According to ωB97M-V//PBE0-D3(BJ), the gas-phase reaction GeCl2(PMe3) → GeCl2 + PMe3 (remark: not checked against measurements) has a bond strength as the dissociation enthalpy at T = 298 K of 102.5 kJ/mol, a ΔG_rxn at 298 K and 1 bar of 56 kJ/mol, a ΔG_rxn at 500 K and 1 bar of 23 kJ/mol and a ΔG_rxn at 700 K and 1 bar of -10 kJ/mol.
According to DFT-r2SCAN, Cu segregated at the Σ7 (213̄0)[0001] symmetric tilt grain boundary in hcp Ru (substitutional at a Ru site 3.1 Å from the GB plane, one solute per 0.61 nm²) (remark: this method missed its lab check) has an E_seg vs. substitutional solute in bulk Ru (E_seg < 0: segregation favored) of -0.38 eV.
At the ωB97M-V//r²SCAN+rVV10 level, NO on clean monoclinic HfO₂(1̄11) (molecularly adsorbed at 0.76 per nm²) (remark: not checked against measurements) shows an E_ad (negative values indicate attraction to the surface) of -0.45 eV.
At the r²SCAN with semicore states level, an O atom (bonded to 3 In and 1 Zn at 1.99 to 2.28 Å) in amorphous oxide with a metal composition of In:Ga:Zn = 4:1:1 (quenched, defect-free, sample ID 3) (remark: such values missed their lab check; a learned potential made the glass) shows a ¹⁷O quadrupolar coupling constant C_Q of -1.09 MHz.